Mn5Co2Al in P4/nmm / r²SCAN / shear elastic modulus: 77 GPa / tensile modulus: 190 GPa